Computed values

harmonic transition-state theory on RPBE//rev-vdW-DF2 run on the reaction Ru(Me-amd)2(CO)2* → Ru(Me-amd)(CO)2* + Me-amd* on Ru(0001) precovered with 5.7 NH per nm², 1.59 nm² cell, Me-amd: N,N'-dimethylacetamidinate (remark: may be too fast, as any rise to the separated fragments isn't counted) finished: log10 of the reactive sticking coefficient at 300 °C, neglecting site blocking by the layer = -25.9
harmonic transition-state theory on optB88-vdW//rev-vdW-DF2 run on HCOOH* → CHOH* + O* on EtCp-precovered Ir(111) (1.2 EtCp/nm²), A = 1.61 nm² (remark: the same calculation in rev-vdW-DF2 missed its lab check on clean surfaces' barriers; any barrier to entering the layer is left out) finished: log10 of the reactive sticking coefficient at 300 °C, neglecting site blocking by the layer = -5.4
harmonic transition-state theory on r²SCAN+rVV10//rev-vdW-DF2 run on splitting of surface-bound CH3CH2OH into surface-bound CH2CH2OH and one H adatom on Mo(110) with C6H5C2H5 preadsorbed at an areal density of 1.7 nm⁻², 1.75 nm² cell, PhEt: ethylbenzene (remark: the same calculation in rev-vdW-DF2 missed its lab check on clean surfaces' barriers; the search may have missed a lower arrangement of the layer; any barrier to entering the layer is left out) finished: log10 of the reactive sticking coefficient at 300 °C, neglecting site blocking by the layer = -2.5
harmonic transition-state theory on RPBE//rev-vdW-DF2 run on the reaction Ru(Me-amd)2(CO)2* → Ru(Me-amd)(CO)2* + Me-amd* on Al-terminated RuAl(100) precovered with 2.5 CH3 per nm², 1.61 nm² cell, Me-amd: N,N'-dimethylacetamidinate (remark: the barrier may be far too high, as the path may not begin at the reactant's lowest pose; any barrier to entering the layer is left out; DFT didn't follow the whole path; may be too fast, as any rise to the separated fragments isn't counted) finished: log10 of the reactive sticking coefficient at 300 °C, neglecting site blocking by the layer = -13.1
harmonic transition-state theory on rev-vdW-DF2 run on decomposition of surface-bound CH3CH2I to surface-bound CH3CHI and H on Rh(111) with 3.0 coadsorbed CH2CHCH2 per nm², A = 1.01 nm² (remark: this method missed its lab check on clean surfaces' barriers; the barrier may be too high, as the path starts above the reactants' lowest state; any barrier to entering the layer is left out) finished: log10 of the reactive sticking coefficient at 300 °C, neglecting site blocking by the layer = -3.1
harmonic transition-state theory on r²SCAN+rVV10//rev-vdW-DF2 run on Cl elimination from adsorbed SiCl4 to adsorbed SiCl3 on Si-terminated IrSi(011) (lattice axes b < a < c) carrying 19.1 Ir/nm², A = 1.57 nm² (remark: the same calculation in rev-vdW-DF2 missed its lab check on clean surfaces' barriers; may be too fast, as any rise to the separated fragments isn't counted) finished: log10 of the reactive sticking probability at 300 °C = 0.0
harmonic transition-state theory on optB88-vdW//rev-vdW-DF2 run on Si2H6* dissociation into SiH3SiH2* and H* on Si-terminated NbSi2(10-12) with 16.3 preadsorbed F atoms per nm², A = 1.53 nm² (remark: the same calculation in rev-vdW-DF2 missed its lab check on clean surfaces' barriers; the layer has a lower arrangement that the search missed; the surface itself rearranges; the layer rearranges into a higher form than its reference, and a lower one may exist; may include a further rebuilding of the surface) finished: log10 of the reactive sticking coefficient at 300 °C, neglecting site blocking by the layer = -14.7
harmonic transition-state theory on RPBE//rev-vdW-DF2 run on the reaction SiH2I2* → SiH2I* + I* on Si-terminated tetragonal WSi2(112) precovered with 5.6 I per nm², 1.24 nm² cell (remark: the layer has a lower arrangement that the search missed; the surface itself rearranges; the layer rearranges into a higher form than its reference, and a lower one may exist; may include a further rebuilding of the surface) finished: log10 of the reactive sticking coefficient at 300 °C, neglecting site blocking by the layer = -33.6
harmonic transition-state theory on rev-vdW-DF2 run on reaction Ti(C6H6)2* → Ti(C6H6)* + C6H6* on Si-terminated C54-TiSi2(111) precovered with 8.8 Cl per nm², A = 1.82 nm² (remark: this method missed its lab check on clean surfaces' barriers; the layer has a lower arrangement that the search missed; the barrier may be far too high, as the path may not begin at the reactant's lowest pose; the surface itself rearranges; the layer rearranges into a higher form than its reference, and a lower one may exist; may include a further rebuilding of the surface; any barrier to entering the layer is left out; DFT didn't follow the whole path; may be too fast, as any rise to the separated fragments isn't counted) finished: log10 of the reactive sticking coefficient at 300 °C, neglecting site blocking by the layer = 0.0
harmonic transition-state theory on RPBE//rev-vdW-DF2 run on the reaction MoF5* → MoF4* + F* on Si-terminated tetragonal MoSi2(112) precovered with 14.5 F per nm², 1.24 nm² cell (remark: the layer has a lower arrangement that the search missed; the surface itself rearranges; counts from the reactant's rearranged layer; the top may be too high, as its layer is in a higher form than the reactant's; may include a further rebuilding of the surface; may be too fast, as any rise to the separated fragments isn't counted) finished: log10 of the reactive sticking coefficient at 300 °C, neglecting site blocking by the layer = -35.8
harmonic transition-state theory on RPBE//rev-vdW-DF2 run on Al(CH3)2Cl* → Al(CH3)Cl* + CH3* step on a mixed Al/Sc-terminated Al3Sc(111) slab carrying 7.7 co-adsorbed Br per nm², A = 1.16 nm² (remark: may be too fast, as any rise to the separated fragments isn't counted) finished: log10 of the reactive sticking coefficient at 300 °C, neglecting site blocking by the layer = -34.5
harmonic transition-state theory on r²SCAN+rVV10//rev-vdW-DF2 run on the reaction Co(CO)3(NO)* → Co(CO)2(NO)* + CO* on Co/Si-terminated CoSi(100) precovered with 5.1 CH3 per nm², 1.17 nm² cell (remark: the same calculation in rev-vdW-DF2 missed its lab check on clean surfaces' barriers; the barrier may be too high, as the path starts above the reactants' lowest state; the layer rearranges into a higher form than its reference, and a lower one may exist; any barrier to entering the layer is left out; the slab's lower magnetic state isn't used; may be too fast, as any rise to the separated fragments isn't counted) finished: log10 of the reactive sticking coefficient at 300 °C, neglecting site blocking by the layer = 0.0
harmonic transition-state theory on rev-vdW-DF2 run on the reaction NiCl2* → NiCl* + Cl* on Ni-terminated δ-Ni2Si(100) (axes b < a < c) precovered with 5.7 Cl per nm², 1.05 nm² cell (remark: this method missed its lab check on clean surfaces' barriers; the saddle has no imaginary mode on a rigid slab) finished: log10 of the reactive sticking coefficient at 300 °C, neglecting site blocking by the layer = 0.0
harmonic transition-state theory on rev-vdW-DF2 run on the reaction SiCl4* → SiCl3* + Cl* on Si-terminated CoSi2(111) precovered with 9.0 Cl per nm², 1.12 nm² cell (remark: this method missed its lab check on clean surfaces' barriers; the barrier may be too high, as the path starts above the reactants' lowest state; the saddle has no imaginary mode on a rigid slab; the surface itself rearranges; the layer rearranges into a higher form than its reference, and a lower one may exist; may include a further rebuilding of the surface; the saddle is mainly another motion than the bond's breaking; may be too fast, as any rise to the separated fragments isn't counted) finished: log10 of the reactive sticking coefficient at 300 °C, neglecting site blocking by the layer = -29.7
harmonic transition-state theory on rev-vdW-DF2 run on step in which adsorbed Cu(dmap)2 gives adsorbed Cu(CH3N(CH3)CH2CH(CH2)O)(dmap) and adsorbed H on Al-terminated θ-CuAl2(001) precovered by 2.7 CH3CH(CH2)CH3 per square nanometre, 1.83 nm² cell, dmap: 1-dimethylamino-2-propoxide (remark: this method missed its lab check on clean surfaces' barriers; the surface itself rearranges; the layer rearranges into a higher form than its reference, and a lower one may exist; the search may have missed a lower arrangement of the layer; any barrier to entering the layer is left out; may be too fast, as any rise to the separated fragments isn't counted) finished: log10 of the reactive sticking coefficient at 300 °C, neglecting site blocking by the layer = 0.0
harmonic transition-state theory on optB88-vdW//rev-vdW-DF2 run on reaction Si3H8* → SiH3SiH2* + SiH3* on Si-terminated MnP-type RhSi(011) (axes b < a < c) precovered with 4.4 PF3 per nm², A = 1.58 nm² (remark: the same calculation in rev-vdW-DF2 missed its lab check on clean surfaces' barriers; only an estimate, as no saddle converged) finished: log10 of the reactive sticking coefficient at 300 °C, neglecting site blocking by the layer = -7.2
harmonic transition-state theory on rev-vdW-DF2 run on Ni(CO)4(ads) → Ni(CO)3(ads) + CO(ads) on the Si-terminated (111) surface of NiSi2 at a N(CH3)2 precoverage of 2.6 nm⁻², A = 1.15 nm² (remark: this method missed its lab check on clean surfaces' barriers; may be too fast, as any rise to the separated fragments isn't counted) finished: log10 of the reactive sticking coefficient at 300 °C, neglecting site blocking by the layer = -9.0
harmonic transition-state theory on rev-vdW-DF2 run on reaction Ni(iPr-amd)2* → Ni(CH3CH(CH3)NC(CH3)NC(CH3)CH3)(iPr-amd)* + H* on Al/Ni-terminated NiAl(110) precovered with 0.6 iPr-amd per nm², 1.64 nm² cell, iPr-amd: N,N'-diisopropylacetamidinate (remark: this method missed its lab check on clean surfaces' barriers; any barrier to entering the layer is left out; may be too fast, as any rise to the separated fragments isn't counted) finished: log10 of the reactive sticking coefficient at 300 °C, neglecting site blocking by the layer = -5.1
harmonic transition-state theory on rev-vdW-DF2 run on Ta(CH3)3Cl2* dissociation to Ta(CH3)2Cl2* and CH3* on the Al-terminated Al3Ta(110) surface at a precoverage of 17.9 Ta nm⁻², A = 1.4 nm² (remark: this method missed its lab check on clean surfaces' barriers; may be too fast, as any rise to the separated fragments isn't counted; DFT didn't follow the whole path; further bonds break past the saddle) finished: log10 of the reactive sticking probability at 300 °C = 0.0
harmonic transition-state theory on RPBE//rev-vdW-DF2 run on formation of NH2* and H* from NH3* on the Al/Co-terminated CoAl(110) slab with I preadsorbed at an areal density of 3.3 nm⁻², A = 0.91 nm² (remark: any barrier to entering the layer is left out) finished: log10 of the reactive sticking coefficient at 300 °C, neglecting site blocking by the layer = -7.3
harmonic transition-state theory on r²SCAN+rVV10//rev-vdW-DF2 run on SiH2Cl2* dissociation into SiHCl2* and H* on Si-terminated Mo3Si(110) with 8.9 preadsorbed Cl atoms per nm², A = 1.35 nm² (remark: the same calculation in rev-vdW-DF2 missed its lab check on clean surfaces' barriers; the barrier may be too low, as DFT didn't follow the whole path) finished: log10 of the reactive sticking coefficient at 300 °C, neglecting site blocking by the layer = -19.5